Simulation summary

Compound & Space group & Theory & Result & experimental value \\
\hline
B82-AlZr$_{2}$ & P6$_{3}$/mmc, no. 194 & r²SCAN & Al-site V$_{zz}$ 0.65 ×10²¹ V/m²; η$_{Q}$(Al) 0.00; modulus of the aluminum nuclear quadrupole coupling e²Qq/h 2.30 MHz; frequency of the uppermost Al NQR line 0.691 MHz & - \\
cubic SrHfO3 & Pm-3m & r²SCAN & average QTAIM charge of Sr 1.65 e; average QTAIM charge of Hf 2.69 e; average QTAIM charge of O -1.44 e & - \\
GaPt$_{5}$Sc & P4/mmm, no. 123 & r²SCAN & bulk elastic modulus 199 GPa & - \\
CsAuSe2S & C2/c & r2SCAN+rVV10 & n(S 3p) per atom summed over filled states 4.3; occupied S 3p band center relative to the valence band maximum -3.25 eV & - \\
TiCrAgS$_{4}$ & I2$_{1}$2$_{1}$2$_{1}$, no. 24 & r²SCAN & Ti–S nearest-neighbor distance 2.39 Å; Cr–S nearest-neighbor distance 2.43 Å; Ag–S nearest-neighbor distance 2.45 Å & - \\
SnHfScC & P6$_{3}$mc, no. 186 & r²SCAN & calculated band gap E$_{g}$ 0.00 eV & - \\
AuYLaSi$_{3}$ & Fmmm, no. 69 & r²SCAN & reflectance at 450 nm 44 %; reflectance at 550 nm 49 %; reflectance at 633 nm 50 %; reflectance at 650 nm 50 % & - \\
SiO$_{2}$ & I-43m, no. 217 & r²SCAN & distance to the convex hull 16 meV/atom; cohesive energy 6.46 eV per atom; crystallographic density D$_{x}$ 1.77 g cm⁻³ & SiO2 (amorphous, fused quartz fiber): density = 2.2 g/cm³; SiO2 (phase not stated): cohesive energy = 445.8 kcal/mol (crystalline) \\
ZnIrCoGe & F-43m, no. 216 & r²SCAN & density of electronic states at ε$_{F}$ 0.28 per eV per atom & - \\
ordered HfRhCuIn$_{0.5}$Al$_{0.5}$ & P-4m2, no. 115 & r²SCAN & average QTAIM charge of Hf 1.63 e; average QTAIM charge of Rh -1.80 e; average QTAIM charge of Cu -0.61 e; average QTAIM charge of In 0.14 e; average QTAIM charge of Al 1.43 e & - \\
CeNaSiS$_{4}$ & P2$_{1}$/m, no. 11 & r²SCAN & average QTAIM charge of Na 0.90 e; average QTAIM charge of Ce 1.92 e; average QTAIM charge of Si 2.71 e; average QTAIM charge of S -1.38 e & - \\
C$_{4}$H$_{10}$N$_{2}$O & P2$_{1}$/c, no. 14 & r2SCAN+rVV10 shifted to the HSE06 gap & refractive index for 589 nm light polarised parallel to the a-axis 1.55; n (E ∥ b, λ = 589 nm) 1.63; refractive index at 589 nm normal to the ab plane 1.65 & - \\
C$_{24}$H$_{26}$Cl$_{2}$N$_{4}$O$_{12}$ & P2/c, no. 13 & r2SCAN+rVV10 shifted to the HSE06 gap & photon energy at which the direct absorption coefficient reaches 1 μm⁻¹ 3.69 eV; calculated optical absorption onset relative to E$_{g}$ 0.02 eV; photon energy at which the direct absorption coefficient reaches 10 μm⁻¹ 3.76 eV; 589 nm absorption coefficient due to k-conserving transitions 0.00 per μm; η$_{max}$ of an ideal 0.5 μm thick solar cell (direct transitions only) 0.6 % & - \\
AgY$_{2}$Sr & P4mm, no. 99 & r²SCAN & CIE L* 78; a* value -1; CIELAB b* 0.00; C* value in CIELAB color space 1 & - \\
CuRh$_{2}$MgY$_{4}$ & P4/mmm, no. 123 & r²SCAN & imaginary part of the dielectric constant due to interband transitions at 3 eV 9.4; imaginary part of the dielectric constant due to interband transitions at 5 eV 9.0 & - \\
C$_{24}$H$_{26}$Cd$_{2}$N$_{4}$O$_{10}$ & P-1, no. 2 & r2SCAN+rVV10 & Cd–O nearest-neighbor distance 2.22 Å & - \\